Formula  Symmetry  Functional  Result
intermetallic ScHf2Rh3  P4/mmm  r²SCAN  (ρλ)_max (worst transport axis) 8.37 ×10⁻¹⁶ Ω m²
Zr6GeTe2  P-62m  r²SCAN  (ρλ)_max (worst transport axis) 31.4 ×10⁻¹⁶ Ω m²; transport spin polarisation -6 %
intermetallic PtTl2  I4/mcm  r²SCAN  (ρλ)_max (worst transport axis) 21.8 ×10⁻¹⁶ Ω m²
intermetallic NiRh  C2/m  r²SCAN  (ρλ)_max (worst transport axis) 7.48 ×10⁻¹⁶ Ω m²; transport spin polarisation -11 %
intermetallic Ni2RhPt3  P4/mmm  r²SCAN  (ρλ)_max (worst transport axis) 8.78 ×10⁻¹⁶ Ω m²; transport spin polarisation 12 %
intermetallic CaEuRh2In4  Amm2  r²SCAN  (ρλ)_max (worst transport axis) 26.8 ×10⁻¹⁶ Ω m²
Ti3GeC  Cmcm  r²SCAN  (ρλ)_max (worst transport axis) 23.7 ×10⁻¹⁶ Ω m²
MgIrGa  P-6m2  r²SCAN  (ρλ)_max (worst transport axis) 25.5 ×10⁻¹⁶ Ω m²